Computed values

| compound | case | method | remark | result |
|---|---|---|---|---|
| gaseous HfCpMe2 | name: (cyclopentadienyl)dimethylhafnium | ωB97M-V//ωB97X-D3(BJ) | not checked against measurements | vertical ionization energy 6.16 eV; adiabatic ionization energy 5.93 eV; EA_vert 0.15 eV; adiabatic electron affinity (AEA) 0.25 eV; E(neutral) − E(anion) at the anion's equilibrium geometry 0.30 eV |
| gaseous Fe(iPr-amd) | name: (N,N'-diisopropylacetamidinato)iron | B2GP-PLYP-D3(BJ)//ωB97X-D3(BJ) | not checked against measurements; a ground state's spin is unsure | vertical ionization energy 6.00 eV; adiabatic ionization energy 5.72 eV; adiabatic electron affinity (AEA) 0.25 eV |
| gaseous SeCl(OMe) | name: chloro(methoxo)selenium | r²SCAN-D4//ωB97X-D3(BJ) | not checked against measurements | vertical ionization energy 8.79 eV; adiabatic ionization energy 8.50 eV; EA_vert 0.23 eV; adiabatic electron affinity (AEA) 1.83 eV; E(neutral) − E(anion) at the anion's equilibrium geometry 3.21 eV |
| gaseous SiMe2(OMe) | name: methoxodimethylsilicon | PBE0-D3(BJ)//ωB97X-D3(BJ) | not checked against measurements | vertical ionization energy 7.25 eV; adiabatic ionization energy 6.03 eV; EA_vert 0.22 eV; adiabatic electron affinity (AEA) 0.82 eV; E(neutral) − E(anion) at the anion's equilibrium geometry 1.41 eV |
| gaseous RuF4 | name: ruthenium tetrafluoride | CCSD(T)//ωB97X-D3(BJ) | not checked against measurements; a large triples correction | vertical ionization energy 12.56 eV |
| gaseous LaF3 | name: lanthanum trifluoride | r²SCAN-D4//ωB97X-D3(BJ) | - | vertical ionization energy 11.63 eV; adiabatic ionization energy 11.32 eV |
| gaseous MoCl2I | name: dichloroiodomolybdenum | ωB97M-V//ωB97X-D3(BJ) | not checked against measurements | vertical ionization energy 9.00 eV; adiabatic ionization energy 8.84 eV; adiabatic electron affinity (AEA) 2.74 eV |
| gaseous Co(MeCp)H | name: hydrido(methylcyclopentadienyl)cobalt | r²SCAN-D4//ωB97X-D3(BJ) | not checked against measurements | vertical ionization energy 7.89 eV; AIE (cation rearranges) 7.37 eV; EA_vert 0.98 eV; adiabatic electron affinity (AEA) 1.13 eV; E(neutral) − E(anion) at the anion's equilibrium geometry 1.23 eV |
| gaseous IrCl2(NH2) | name: amidodichloroiridium | ωB97M-V//ωB97X-D3(BJ) | not checked against measurements | vertical ionization energy 8.72 eV; adiabatic ionization energy 8.67 eV; EA_vert 1.64 eV; adiabatic electron affinity (AEA) 2.48 eV; E(neutral) − E(anion) at the anion's equilibrium geometry 2.83 eV |
| gaseous ZnMe(dmp) | name: (3-dimethylaminopropyl)(methyl)zinc | PBE0-D3(BJ)//ωB97X-D3(BJ) | not checked against measurements | vertical ionization energy 7.96 eV; adiabatic ionization energy 7.06 eV |
| gaseous ZrCl3(OSiH3) | name: trichloro(siloxo)zirconium | B2GP-PLYP-D3(BJ)//ωB97X-D3(BJ) | not checked against measurements | vertical ionization energy 11.69 eV; adiabatic ionization energy 10.86 eV; EA_vert 0.36 eV; adiabatic electron affinity (AEA) 1.16 eV; E(neutral) − E(anion) at the anion's equilibrium geometry 2.04 eV |
| gaseous Ge(NMe2)4 | name: tetrakis(dimethylamino)germane | B2GP-PLYP-D3(BJ)//ωB97X-D3(BJ) | not checked against measurements | vertical ionization energy 7.46 eV; adiabatic ionization energy 7.17 eV |